| Compound | Space group | System | Functional | Remark | Result |
|---|---|---|---|---|---|
| FeMoPSb | Pm | W substituting for Mo (site 2 of 2), 25% W | DFT-PBE | - | average DOS within approximately ±0.4 eV of the Fermi level 0.771 states/eV per atom; degree of spin polarisation around E_F -15.97 %; total magnetic moment per cell 2.94 μ_B; maximum local spin moment 1.056 μ_B |
| GaAlNP | Pmm2 | silicon-on-nitrogen substitution, 12.5% Si | AM05 | doubtful: the average over energy may be far from the value at the Fermi level itself, and can even change the other way | average DOS within approximately ±0.4 eV of the Fermi level 0.112 states/eV per atom |
| ZrVAl6 | P4/mmm | neutral Zr vacancy, 32-atom cell | DFT-PBEsol | - | average DOS within approximately ±0.4 eV of the Fermi level 0.564 states/eV per atom; degree of spin polarisation around E_F 28.09 %; total magnetic moment per cell 5.282 μ_B; maximum local spin moment 1.270 μ_B |
| RuB₂ | Pmmn | neutral boron on the ruthenium site, 24-atom cell | DFT (LDA) | - | average DOS within approximately ±0.4 eV of the Fermi level 0.248 states/eV per atom |